Formula & System & Method & Remark & Isotropic ⁹⁹Tc hyperfine coupling a [MHz] & Axial ⁹⁹Tc hyperfine coupling b (A∥ = a + 2b) [MHz] \\
\hline
cubic In2O3 & technetium-for-indium substitution (TcIn), charge +2, spin 1, on the In site with 6 O at a mean 2.19 Å, about C2 symmetry, nucleus: Tc with 6 O at 1.90 to 2.13 Å, part of the defect and with the most spin & PBEsol on HSE06 geometries & transition-metal guests' couplings missed their lab check; the orbital term is left out, and may be large & -179 & 37.6 \\